Computed values

- hafnon (HfSiO₄), palladium dopant on a hafnium site, 1 in 8: r2SCAN+rVV10 substitution energy 13.3 eV